monoclinic ordered InP0.25As0.75 (#8) by GGA-PBEsol (remark: doubtful: it includes the strain energy of another functional's geometry) -> ΔH_f -0.21 eV atom⁻¹
AuMnSn (F-43m), neutral Au vacancy, 24-atom cell by vdW-DF2 (remark: doubtful) -> net magnetic moment of the simulation cell (spin only) 32.15 μ_B